DFT results

According to ωB97M-V//ωB97X-D3(BJ), gaseous TaBr2⁺ (cation of: tantalum dibromide) has a ground-state spin multiplicity of 3. According to ωB97M-V//ωB97X-D3(BJ), gaseous Mo(C4H6)(CO)3⁺ (cation of: (butadiene)tricarbonylmolybdenum) has a ground-state spin multiplicity of 2. At the ωB97M-V//ωB97X-D3(BJ) level, gaseous CoCp(CO)⁺ (cation of: carbonyl(cyclopentadienyl)cobalt) (remark: a ground state's spin is unsure) shows a ground-state spin multiplicity of 4. At the ωB97M-V//ωB97X-D3(BJ) level, gaseous Mo(dmae)⁻ (rearranged, anion of: (2-dimethylaminoethoxo)molybdenum) (remark: a ground state's spin is unsure) shows a ground-state spin multiplicity of 5. According to ωB97M-V//ωB97X-D3(BJ), gaseous TaOI (name: iodooxotantalum) (remark: a ground state's spin is unsure) has a ground-state spin multiplicity of 3. According to ωB97M-V//ωB97X-D3(BJ), gaseous B(NMe3) (name: (trimethylamine)boron) has a ground-state spin multiplicity of 2. At the ωB97M-V//ωB97X-D3(BJ) level, gaseous Mn(MeCp)(CO)3⁺ (cation of: tricarbonyl(methylcyclopentadienyl)manganese) shows a ground-state spin multiplicity of 2. At the ωB97M-V//ωB97X-D3(BJ) level, gaseous OsF3⁺ (cation of: osmium trifluoride) shows a ground-state spin multiplicity of 3. According to ωB97M-V//PBE0-D3(BJ), gaseous MnCp(CO)2(NCMe) (NCMe: acetonitrile) has a ground-state spin multiplicity of 1. According to ωB97M-V//ωB97X-D3(BJ), gaseous IrF4 (name: iridium tetrafluoride) has a ground-state spin multiplicity of 4. At the ωB97M-V//ωB97X-D3(BJ) level, gaseous NbBr (name: niobium monobromide) shows a ground-state spin multiplicity of 5. At the ωB97M-V//ωB97X-D3(BJ) level, gaseous SiMe2I⁺ (cation of: iododimethylsilicon) shows a ground-state spin multiplicity of 1. According to ωB97M-V//ωB97X-D3(BJ), gaseous NiF(dmap)⁻ (anion of: (1-dimethylamino-2-propoxo)fluoronickel) has a ground-state spin multiplicity of 2. According to ωB97M-V//ωB97X-D3(BJ), gaseous Ru(EtCp)(CO) (name: carbonyl(ethylcyclopentadienyl)ruthenium) has a ground-state spin multiplicity of 2. According to ωB97M-V//ωB97X-D3(BJ), gaseous Mn(MeCp)(CO)2⁻ (anion of: dicarbonyl(methylcyclopentadienyl)manganese) has a ground-state spin multiplicity of 2. At the ωB97M-V//ωB97X-D3(BJ) level, gaseous IrF6 (name: iridium hexafluoride) shows a ground-state spin multiplicity of 4. At the ωB97M-V//ωB97X-D3(BJ) level, gaseous ReCl2⁺ (cation of: rhenium dichloride) shows a ground-state spin multiplicity of 5. According to ωB97M-V//ωB97X-D3(BJ), gaseous Mo(EtCp)⁻ (anion of: (ethylcyclopentadienyl)molybdenum) has a ground-state spin multiplicity of 7. At the ωB97M-V//ωB97X-D3(BJ) level, gaseous Ru(CO)(PH3)⁻ (anion of: carbonyl(phosphine)ruthenium) shows a ground-state spin multiplicity of 2. At the ωB97M-V//PBE0-D3(BJ) level, gaseous Pd(acac)2 (acac: acetylacetonato) shows a ground-state spin multiplicity of 1. At the ωB97M-V//ωB97X-D3(BJ) level, gaseous VCl4 shows a ground-state spin multiplicity of 2. At the ωB97M-V//ωB97X-D3(BJ) level, gaseous Ir(acac)(cod)⁺ (cation of: (acetylacetonato)(1,5-cyclooctadiene)iridium) shows a ground-state spin multiplicity of 2. At the ωB97M-V//ωB97X-D3(BJ) level, gaseous Mo(cod)(CO)3⁺ (cation of: tricarbonyl(1,5-cyclooctadiene)molybdenum) shows a ground-state spin multiplicity of 2. According to ωB97M-V//ωB97X-D3(BJ), gaseous CoCl2(AsH3)⁻ (anion of: (arsine)dichlorocobalt) has a ground-state spin multiplicity of 3.